First-principles data

We ran ωB97X-D3(BJ) on the product complex of the gas-phase protolysis Mo((CH3)3CN)2(N(CH3)2)2 + HCOOH → Mo((CH3)3CN)2(N(CH3)2)(HCOO) + HN(CH3)2 (multiplicity = 1) and found that its Mo-N internuclear distance for the bond broken in going from reactants to products is 2.27 Å, its Mayer bond index of the Mo-N bond that the reaction cleaves is 0.45, its H-O internuclear distance for the bond broken in going from reactants to products is 1.84 Å, its Mayer bond index of the H-O bond that the reaction cleaves is 0.11, its d(Mo–O) for the bond formed by the reaction is 2.13 Å and its Mayer bond order of the new Mo–O bond made by the reaction is 0.50.

We ran ωB97X-D3(BJ) on the gas-phase ligand exchange MoOCl3 + Al(N(CH3)2)3 → MoO(N(CH3)2)Cl2 + Al(N(CH3)2)2Cl and found that its d(Mo–N) of the new bond in the first product is 1.88 Å, its BO_Mayer(Mo–N) of the new bond in product 1 is 1.13, its Mo Hirshfeld charge (first product) is 0.73 e, its d(Al–Cl) of the new bond in the second product is 2.10 Å, its Mayer bond order between the newly bonded Al and Cl atoms in the second product is 1.13 and its Hirshfeld charge on Al in the second product is 0.57 e.